DFT results

Q: What does r²SCAN+rVV10 give for I-42d CuInTe2(110) on P3121 Te(10-10)?
A: The ideal work of separation (W_sep) is 0.48 J m⁻², the shortest nearest-neighbor distance across the interface is 2.63 Å and the interface dipole potential step ΔV is 0.36 eV.

Q: What does r²SCAN+rVV10 give for MoSi2(001) [I4/mmm] grown on MoS2(0001) [R3m] (remark: this method failed a lab check: work of separation)?
A: The ideal work of separation (W_sep) is 0.55 J m⁻².

Q: What does r²SCAN+rVV10 give for CaCN2(11-20) [R-3m] grown on InOF(111) [Fddd]?
A: The ideal work of separation (W_sep) is 1.47 J m⁻², the shortest nearest-neighbor distance across the interface is 2.11 Å and the interface dipole potential step ΔV is -2.00 eV.

Task: estimate the r²SCAN+rVV10 result for TaO2(110) [P4_2/mnm] grown on CaAl4O7(100) [C2/c] (remark: this method failed a lab check: work of separation).
Answer: ideal work of separation (W_sep) 1.28 J m⁻²